Calculated properties

When a fluorine–vacancy defect pair (F_i–V_Ga) in wurtzite GaN (charge +1, spin 3/2, about C3v symmetry, nucleus: Ga with 4 N at 1.94 to 1.95 Å, 3.46 Å from the atom with the most spin, mean of 3 alike) is calculated with HSE06 (remark: a state with opposed spins is lower; the ground state is unsure; the isotropic part lacks core polarization), the ⁶⁹Ga A-tensor eigenvalue of least magnitude is -1.92 MHz, the ⁶⁹Ga principal hyperfine coupling constant (second largest in magnitude) is -2.49 MHz and the largest-magnitude principal value of the ⁶⁹Ga hyperfine tensor is -2.63 MHz.

When a nitrogen–carbon defect pair (NO–CO) in β-Ga2O3 [C2/m] (charge 0, spin 1/2, on the O site with 3 Ga at a mean 1.87 Å and the O site with 3 Ga at a mean 1.87 Å, about Cs symmetry, nucleus: Ga with 5 O at 1.94 to 2.10 Å and 1 N at 2.06 Å, 2.94 Å from the atom with the most spin) is calculated with HSE06 (remark: this charge is never the stable one; the isotropic part lacks core polarization), the ⁶⁹Ga A-tensor eigenvalue of least magnitude is -20.7 MHz, the ⁶⁹Ga principal hyperfine coupling constant (second largest in magnitude) is -21.2 MHz and the largest-magnitude principal value of the ⁶⁹Ga hyperfine tensor is -22.5 MHz.

When a chromium-for-gallium substitution (CrGa) in InGaZnO4 (indium gallium zinc oxide) [P2/m] (Ga and Zn ordered in rows, charge +2, spin 1/2, about Cs symmetry, nucleus: Ga with 5 O at 1.86 to 2.10 Å, 3.33 Å from the atom with the most spin, mean of 2 alike) is calculated with HSE06 (remark: the isotropic part lacks core polarization), the ⁶⁹Ga A-tensor eigenvalue of least magnitude is 5.51 MHz, the ⁶⁹Ga principal hyperfine coupling constant (second largest in magnitude) is 6.24 MHz and the largest-magnitude principal value of the ⁶⁹Ga hyperfine tensor is 7.13 MHz.